First-principles data

r2SCAN+rVV10 predicts that Cd₂Sb₃Br (C2/c) has a mean Bader basin volume V_Bader of Cd of 24.4 Å3, a mean Bader basin volume V_Bader of Sb of 34.8 Å3 and a mean Bader basin volume V_Bader of Br of 38.9 Å3.
DFT (r2SCAN) predicts that MoPdP₂ (P6₃/mmc) has a lightness (L*) of 76, a CIELAB a* (+ red, − green) of -1, a b* (CIELAB color) of 3 and a chroma (C*ab) of 4.
DFT (r2SCAN) gives CaSnWO6 (P-31c) an E(VB) − E(VB−1) of 0.00 eV.
r2SCAN+U gives V₉O₂₂ (P2₁) a mh* (∥ a) of 16 m_0 and a hole eff. mass (b direction) of 18 m_0.
DFT (r2SCAN) predicts that Sc₃GaTe₂ (C2/m) has a ħω_p (intraband, unscreened) of 2.03 eV, a lowest of the three principal unscreened plasma energies of 1.89 eV, an energy of the lowest-lying plasmon of 15.98 eV, a solar-weighted absorptance of an optically thick sample of 56 %, a daylight transmission at 10 nm thickness of 38 % and a spectral extent of optical hyperbolicity of 0.00 eV.
DFT (r2SCAN) gives CaZr₃N₄ (P6₃/mmc) (remark: metallic, and in good metals electrons carry most of the heat) a ratio of bulk to shear moduli (K/G) of 1.49, a speed of sound (longitudinal) of 8.12 km/s, a transverse speed of sound of 4.84 km/s, an average elastic wave velocity vm of 5.36 km/s, a TD of 685 K and an amorphous limit of the lattice thermal conductivity of 1.8 W/mK.
DFT (r2SCAN) predicts that Rb₂Gd₄Ag₄S₉ (C2/m) has an occupied Gd 4f band centre relative to the VBM of -4.73 eV, an electron occupation of the 3p subshell per sulfur atom of 4.9 and an occupied S 3p band centre relative to the VBM of -2.42 eV.
r2SCAN+rVV10 gives Cs₄CdP₂ (R-3m) a computed Eg^dir of 1.28 eV.
DFT (r2SCAN) gives LuCuAl (P-62m) an intraband plasma frequency of 4.40 eV, a square root of the mean-square Fermi velocity of 4.93 ×10⁵ m/s, a ρ0 × λ of 13.2 ×10⁻¹⁶ Ω m², a minimum plasma energy ħω_p of 4.05 eV, a maximum plasma energy ħω_p of 5.03 eV and a ρλ product along the best axis of 10.3 ×10⁻¹⁶ Ω m².
r2SCAN+rVV10 shifted to the HSE06 gap predicts that Ba3GeAs4 (Pnma) has a n(0) of 3.55, an optical permittivity ε_opt of 12.6, an optical constant n at 589 nm of 3.44, a long-wavelength Δn of 0.647, a 589 nm birefringence of 1.618 and a photon energy hν at the 1 per micron onset of direct absorption of 1.20 eV.
r2SCAN with spin–orbit coupling predicts that Ag2MnTi2S6 (P-31m) has a magnetocrystalline anisotropy constant of -0.081 MJ/m³ and a magnetocrystalline anisotropy energy of -0.11 meV per magnetic atom.
DFT (r2SCAN) predicts that ZnTiAs₂O₆ (Cm) has an EFG tensor eigenvalue Vzz for Zn of 6.99 ×10²¹ V/m², a Zn-site field-gradient asymmetry parameter of 0.24, a magnitude of CQ(Zn) of 20.6 MHz, a Zn NQR frequency ν_NQR (highest line) of 6.11 MHz, an EFG tensor eigenvalue Vzz for Ti of 4.66 ×10²¹ V/m² and a Ti-site field-gradient asymmetry parameter of 0.72.
DFT (r2SCAN) gives LaPd₄In₂Al (R-3m) an EFG tensor eigenvalue Vzz for La of -5.34 ×10²¹ V/m², a La-site field-gradient asymmetry parameter of 0.00, a magnitude of CQ(La) of 26.6 MHz, a La NQR frequency ν_NQR (highest line) of 5.70 MHz, an EFG tensor eigenvalue Vzz for In of 6.62 ×10²¹ V/m² and an In-site field-gradient asymmetry parameter of 0.00.
r2SCAN+rVV10 shifted to the HSE06 gap predicts that Cs₂PuBr₄Cl₂ (C2/m) has a computed energy difference ΔE (absorption onset minus band gap) of 0.03 eV, a photon energy hν at the 10 per micron onset of direct absorption of 3.45 eV, an optical absorption coefficient for vertical transitions at a wavelength of 589 nm of 0.00 per μm and an ideal PCE at 0.5 μm absorber thickness (direct transitions only) of 11.7 %.
DFT (r2SCAN) predicts that LaTa3O9 (Pnma) has a ratio of bulk to shear moduli (K/G) of 1.83, a speed of sound (longitudinal) of 6.15 km/s, a transverse speed of sound of 3.46 km/s, an average elastic wave velocity vm of 3.85 km/s, a TD of 498 K and an amorphous limit of the lattice thermal conductivity of 1.4 W/mK.
r2SCAN+rVV10 predicts that C₁₀H₁₆O₂ (Cc) has an electron effective mass along the c axis of 5.1 m_0 and an electron effective mass along b of 16 m_0.